Computed values

Q: What does r2SCAN on r2SCAN+rVV10 geometries give for reacted SiHCl3 (split into Cl2FHSi (with F from the slab, with no bond to the surface) and Cl (on Si)) on Si(100)-(2×1), with one F on each dimer atom (coverage 0.85 per nm²) (remark: other products may be lower)?
A: The change in vacuum level on adsorption (after minus before) is -0.18 eV.

Q: What does rev-vdW-DF2 with HSE06 band edges give for tantalum substituting for barium (TaBa) in tetragonal BaTiO3 in #99 (with the pure elements as reservoirs) (remark: the perfect host is probably unstable at 0 K; not checked against measurements)?
A: The formation energy (EF = Eg/2) is 0.45 eV and the ground-state defect charge for EF − EV = Eg/2 is 3 e.

Q: What does rev-vdW-DF2//r2SCAN+rVV10 give for the reaction SiH3Cl(g) → SiH2Cl* + H* (dissociative adsorption; SiH2Cl goes to the Ge atom and H to the Si atom) at neighbouring atoms of two dimers in one row (bare Si and bare Ge) on clean Si(001)-2×1 (2.36 nm² cell) (remark: not checked against measurements)?
A: The binding energy before reaction (negative if bound) is -0.46 eV.

Q: What does r2SCAN ΔSCF on r2SCAN+rVV10 geometries give for a surface Co atom (bonded to H and 9 Co, and to Si of the adsorbate; 0.1 Å above the adsorbate-free surface's top heavy atom) beside reacted SiHCl3 (split into Cl2Si (on Co), H (on Co) and Cl (on Co)) on bare Co(0001) surface (coverage 1.19 per nm²) (remark: its lab check passed, but had no case like this; other products may be lower; about the mean of a spin-split line)?
A: The Co 2p3/2 binding energy shift relative to the substrate peak is -0.06 eV, the initial-state term of ΔEB(Co 2p3/2) relative to the substrate line is -0.16 eV and the final-state term of ΔEB(Co 2p3/2) relative to the substrate peak is 0.10 eV.